## LiBaBO3 in P21/c, Mn substituting for Li, 1 in 4
r²SCAN+rVV10 results
remark: doubtful
theoretical widest band gap in the vicinity of the Fermi level: 1.675 eV

## tetragonal CsKS(100) surface in P4/nmm, tetragonal, 15.1 Å slab
DFT-LDA results
E_vac − E_CBM: 1.54 eV

## monoclinic CaMoSiO5 in C2/c, monoclinic
Hartree-Fock results
highest spin moment of any atom: 1.345 Bohr magnetons

## monoclinic Al6AsSb5 in Cm, monoclinic, neutral point defect V_{Sb} (site 3 of 5), 48-atom cell, chemical potentials of the pure elements
PET-MAD-S 1.6+D3(BJ) (machine-learned potential) results
formation energy: 3.75 eV

## tetragonal Mg2NiAg(110) surface in P4/mmm, tetragonal, 19.5 Å slab
GGA-PBEsol results
electron work function: 4.01 eV

## tetragonal Ir2RhAl3 in P4/mmm, tetragonal
HISS results
average DOS within approximately ±0.4 eV of the Fermi level: 0.176 states/eV per atom

## In2SSeTe in Cm, sheet, 1 layer
TASK results
remark: doubtful
E_vac − E_CBM: 4.67 eV

## monoclinic Ta3ReS6Se2 in Cm, monoclinic, point defect Sb_{Se}, site fraction 1/4
r²SCAN+D3(BJ) results
cell length a: 6.555 Å
b: 25.90 Å
c-axis lattice parameter: 3.246 Å
mean distance between the dopant and its 3 nearest neighbours: 2.888 Å
per-atom volume change ΔV/V_0: 1.968 %

## Cu2SiS3, thin film exposing the (010) face, film thickness ~11 Å, plane indexed on the ordered lattice, Te replacing the outermost S atoms
WC results
electron work function: 3.59 eV

## hexagonal Ca2VIr3 in P6_3/mmc, hexagonal, point defect Mo_{V}, site fraction 1/6
r2SCAN meta-GGA results
average DOS within approximately ±0.4 eV of the Fermi level: 0.661 states/eV per atom

## Ba2Pd6SiAs in R-3m, neutral Pd vacancy, 30-atom cell, from the pure elements
PET-OMat-S (machine-learned potential) results
formation energy: 0.88 eV

## monoclinic Hf2Ti3Ge4 in P2_1/c, monoclinic
EV93 results
average DOS within approximately ±0.4 eV of the Fermi level: 0.599 states/eV per atom

## orthorhombic NbBr2I2 in Immm, orthorhombic, point defect S_{I} (site 1 of 2), site fraction 1/16
r²SCAN+D3(BJ) results
total magnetization of the cell: 1 Bohr magnetons
highest spin moment of any atom: 0.323 Bohr magnetons

## monoclinic Cu2Al2STe3 in C2, monoclinic, point defect As_{Te} (site 1 of 2), site fraction 1/12
HSE06 hybrid DFT results
theoretical widest band gap in the vicinity of the Fermi level: 1.878 eV
theoretical gap between the highest occupied and lowest unoccupied levels: 0.000 eV

## tetragonal Rb2K2Mg4Bi3Sb in I4mm, tetragonal
GGA-PBEsol results
B_0: 21 GPa

## tetragonal SnTe3 in P4/mmm, tetragonal, point defect As_{Sn}, site fraction 1/8
WC results
remark: doubtful: it includes the strain energy of another functional's geometry
substitution energy: 1.11 eV